Task: estimate the BEEF-vdW on rev-vdW-DF2 geometries result for an ordered monolayer of the sulfonic acid C6H6O3S (R-SO3H → RSO3* + H*, R = phenyl, H* on a surface anion) on clean wz-ZnO(101̄0) surface (3.98 molecules/nm², 2 per cell) (remark: not checked against measurements).
Answer: ΔE_rxn per molecule (vs uncoated surface + gas, negative if favourable) -2.41 eV

Q: What does rev-vdW-DF2 give for an ordered monolayer of the carboxylic acid C19H38O2 (R-COOH → RCOO* + H*, R = octadecyl, H* on a surface anion) on clean GaN(101̄0) (4.06 molecules/nm², 2 per cell) (remark: not checked against measurements)?
A: The ΔE_rxn per molecule (vs uncoated surface + gas, negative if favourable) is -4.48 eV and the SAM formation energy per area vs the unfunctionalized surface and gas-phase precursor (favorable when negative) is -18.2 eV/nm².

Q: What does r2SCAN+rVV10 on rev-vdW-DF2 geometries give for an ordered monolayer of the amine C10H6F17N (R-NH2 → RNH2*, R = 1H,1H,2H,2H-perfluorodecyl) on bare tetragonal SrTiO3(001), TiO2-ended (1.65 molecules/nm², 1 per cell) (remark: not checked against measurements)?
A: The ΔE_rxn per molecule (vs uncoated surface + gas, negative if favourable) is -2.41 eV.

Task: estimate the rev-vdW-DF2 result for an ordered monolayer of the carboxylic acid C5H10O2 (R-COOH → RCOO* + ½ H2, R = butyl) on bare Pd(111) (5.09 molecules per nm², 1 per cell) (remark: not checked against measurements; r2SCAN+rVV10's magnetism here may be an artefact).
Answer: ΔE_rxn per molecule (vs uncoated surface + gas, negative if favourable) -0.54 eV, SAM formation energy per area vs the unfunctionalized surface and gas-phase precursor (favorable when negative) -2.8 eV/nm² and φ (uncoated substrate) 5.57 eV

Task: estimate the BEEF-vdW on rev-vdW-DF2 geometries result for an ordered monolayer of the carboxylic acid C13H23F3O2 (R-COOH → RCOO* + ½ H2, R = 12,12,12-trifluorododecyl) on Ag(111) (clean surface) (3.47 molecules/nm², 1 per cell) (remark: not checked against measurements).
Answer: ΔE_rxn per molecule (vs uncoated surface + gas, negative if favourable) -0.91 eV and φ (uncoated substrate) 4.68 eV

Q: What does optB88-vdW on rev-vdW-DF2 geometries give for an ordered monolayer of the aminosilane C15H36N2Si (O-H* + R-SiMe2(NMe2) → O-SiMe2R* + HNMe2, R = 11-aminoundecyl) on (0001) face of α-quartz (SiO₂) carrying 9.7 geminal silanol groups per square nanometre (2.44 molecules/nm², 2 per cell) (remark: not checked against measurements)?
A: The ΔE_rxn per molecule (vs uncoated surface + gas, negative if favourable) is -1.69 eV.

Q: What does optB88-vdW on rev-vdW-DF2 geometries give for an ordered monolayer of the alcohol C12H26O (R-OH → RO* + ½ H2, R = dodecyl) on bare RuAl(110) (3.99 molecules per nm², 1 per cell) (remark: not checked against measurements; r2SCAN+rVV10's magnetism here may be an artefact)?
A: The ΔE_rxn per molecule (vs uncoated surface + gas, negative if favourable) is -2.47 eV.

Q: What does r2SCAN+rVV10 on rev-vdW-DF2 geometries give for an ordered monolayer of the thiol C12H26S (R-SH → RS* + H*, R = dodecyl, H* on a surface anion) on pristine (0001) surface of hexagonal La₂O₃ (3.74 molecules/nm², 2 per cell) (remark: not checked against measurements; includes a rearrangement of the surface)?
A: The ΔE_rxn per molecule (vs uncoated surface + gas, negative if favourable) is -2.44 eV.

Q: What does rev-vdW-DF2 give for an ordered monolayer of the amine C4H11N (R-NH2 → RNH2*, R = butyl) on Au(111) (clean surface) (4.58 molecules/nm², 1 per cell) (remark: not checked against measurements; without the herringbone reconstruction)?
A: The ΔE_rxn per molecule (vs uncoated surface + gas, negative if favourable) is -0.75 eV, the SAM formation energy per area vs the unfunctionalized surface and gas-phase precursor (favorable when negative) is -3.4 eV/nm² and the φ (uncoated substrate) is 5.44 eV.

Q: What does rev-vdW-DF2 give for an ordered monolayer of the thiol C6H6S (R-SH → RS* + ½ H2, R = phenyl) on bare Nb(110) (3.72 molecules per nm², 2 per cell) (remark: not checked against measurements; a ring has leant over, and binds through its carbons)?
A: The ΔE_rxn per molecule (vs uncoated surface + gas, negative if favourable) is -3.36 eV and the SAM formation energy per area vs the unfunctionalized surface and gas-phase precursor (favorable when negative) is -12.5 eV/nm².

Q: What does rev-vdW-DF2 give for an ordered monolayer of the alkene C9H10 (Si-H* + R-CH=CH2 → Si-CH2CH2R*, R = benzyl) on Si(111), with one H on each top Si atom (5.21 molecules per nm², 2 per cell) (remark: not checked against measurements)?
A: The ΔE_rxn per molecule (vs uncoated surface + gas, negative if favourable) is -1.41 eV and the SAM formation energy per area vs the unfunctionalized surface and gas-phase precursor (favorable when negative) is -7.3 eV/nm².

Task: estimate the rev-vdW-DF2 result for an ordered monolayer of the thiol C10H5F17S (R-SH → RS* + H*, R = 1H,1H,2H,2H-perfluorodecyl, H* on a surface anion) on clean MgO(100) (3.79 molecules/nm², 2 per cell) (remark: not checked against measurements; protons moved, so the layer isn't quite the equation's product).
Answer: ΔE_rxn per molecule (vs uncoated surface + gas, negative if favourable) -1.23 eV and SAM formation energy per area vs the unfunctionalized surface and gas-phase precursor (favorable when negative) -4.6 eV/nm²

Task: estimate the r2SCAN+rVV10 on rev-vdW-DF2 geometries result for an ordered monolayer of the phosphonic acid C10H6F17O3P (R-PO(OH)2 → RPO3H* + ½ H2, R = 1H,1H,2H,2H-perfluorodecyl) on Cu(110) (clean surface) (3.72 molecules/nm², 2 per cell) (remark: not checked against measurements; a thicker slab binds a little more weakly).
Answer: ΔE_rxn per molecule (vs uncoated surface + gas, negative if favourable) -3.14 eV

Task: estimate the r2SCAN+rVV10 on rev-vdW-DF2 geometries result for an ordered monolayer of the amine C8H19N (R-NH2 → RNH2*, R = octyl) on bare θ-TaN(0001), ending in Ta (3.84 molecules per nm², 2 per cell) (remark: not checked against measurements; the uncoated surface has a lower, rebuilt form).
Answer: ΔE_rxn per molecule (vs uncoated surface + gas, negative if favourable) -1.84 eV

Q: What does optB88-vdW on rev-vdW-DF2 geometries give for an ordered monolayer of C6H6O (R-OH → RO* + ½ H2, R = phenyl) on Pt(111) (clean surface) (4.28 molecules/nm², 2 per cell) (remark: not checked against measurements)?
A: The ΔE_rxn per molecule (vs uncoated surface + gas, negative if favourable) is -0.25 eV.

Task: estimate the optB88-vdW on rev-vdW-DF2 geometries result for an ordered monolayer of the thiol C12H10S (R-SH → RS* + H*, R = biphenyl-4-yl, H* on a surface anion) on clean rutile SnO₂(110) (4.66 molecules/nm², 2 per cell) (remark: not checked against measurements; sensitive to the slab's thickness).
Answer: ΔE_rxn per molecule (vs uncoated surface + gas, negative if favourable) -2.21 eV